Computed values

In experiments on undoped TeZn (F-43m), the band gap is 2.26 eV (bulk). r²SCAN predicts that substitutional vanadium on the zinc site in TeZn (6.25% V doping) has a theoretical widest gap near the Fermi level of 1.092 eV and a theoretical gap between filled and empty levels of 0.000 eV. HSE predicts that the point defect In(Ge) (site 4 of 12) in Ge3Si [R3m, #160] (on 1 of 36 sublattice sites) (remark: doubtful) has a theoretical widest gap near the Fermi level of 0.811 eV.